Pb2SrCaS4 in P2/m, no. 10; HSE06; electron band mass: 0.28 m0
In2GaSb3 in C2/c, no. 15; r²SCAN; theoretical density: 6.887 g cm⁻³; mean nearest-neighbour (NN) spacing: 2.919 Å; angle β between the conventional lattice vectors a and c: 109.0 deg
TaNb2WTe8 in Imm2, no. 44; HSE06; DOS within ~0.4 eV of EF: 0.521 states/eV per atom
TiNi6Al in Pmm2, no. 25; r²SCAN; 589 nm reflectivity: 59.95 %; index of refraction at 589 nm: 3.405; k (589 nm): 3.822; index of refraction at 193 nm: 1.330; k (193 nm): 1.860
Ba2PbZr2O7 in I4/mmm, at 10 GPa; rSCAN; theoretical direct gap Eg,dir: 4.118 eV
Ni5CuGa4 in P4/mmm, no. 123; r²SCAN; DOS within ~0.2 eV of EF: 0.451 states/eV per atom
Mn2CoPtNi2 in P4mm, no. 99; HSE06; theoretical band gap Eg: 0.0 eV
SbAs3Se2Te4 in Pm, no. 6; rSCAN (remark: doubtful: it includes the strain energy of another functional's geometry); heat of formation: -0.1 eV per atom
Cs2TeO2F4 in I4/mmm, no. 139; SevenNet-l3i5 (machine-learned potential); volume: 23 Å³/atom
CoPtAgCu in Pmm2; LDA; volume: 13 Å³/atom
Rb2Cu2STe in Amm2, no. 38, uniaxial strain ε = +1.5% along [010]; HSE06; theoretical direct gap Eg,dir: 2.579 eV
SrCaSnPbTe4 in P2/m, no. 10, uniaxial strain ε = +3% along [010]; HSE06; theoretical band gap Eg: 1.7 eV
Ba2HfMoO6 in Fm-3m; GGA-PBEsol; bulk modulus B: 184 GPa
LaPdGa in P-6m2, no. 187; r²SCAN; DOS within ~0.2 eV of EF: 0.694 states/eV per atom; average Fermi velocity: 4.996 10⁵ m/s
Pd5CoCu4Bi2 in Cm, no. 8; GGA-PBEsol; average distance from the Pd site to its first coordination shell: 2.748 Å
CdSn5Te6 in C2/m, no. 12, (001) in-plane biaxial strain of +3%; r²SCAN; unit cell dimension a: 7.969 Å; cell parameter along the b axis: 13.81 Å; c-axis lattice parameter: 7.555 Å; theoretical density: 6.274 g cm⁻³; mean nearest-neighbour (NN) spacing: 3.153 Å; smallest first-neighbour distance of tin: 3.183 Å
V3Co in Pm-3n; HISS; volume: 12 Å³/atom
Ta4IrRhCo2 in Amm2, no. 38, constrained to the Zr4IrRhCo2 lattice; r²SCAN; DOS within ~0.2 eV of EF: 0.599 states/eV per atom; spin polarization near EF: 21.16 %; largest on-site spin moment: 1.762 Bohr magnetons
AlB4N5 in I-4; GFN1-xTB (tight binding); volume: 7 Å³/atom
Co3Fe2Pt in P3m1, no. 156; HSE06; magnetic moment: 2.1 μ_B/atom
Bi2RuAlO6 in R-3, no. 148; WC (remark: doubtful: it includes the strain energy of another functional's geometry); heat of formation: -1.6 eV per atom
TaPt2Al5 in I4/mmm, no. 139; MACE-MPA-0 (machine-learned potential); volume: 15 Å³/atom
Co3Zn2Ge in P-3m1, no. 164; r2SCAN+rVV10; DOS within ~0.2 eV of EF: 0.373 states/eV per atom
C9H5N in P-1, -0.75% biaxial strain in the (001) plane; rVV10; theoretical band gap Eg: 2.8 eV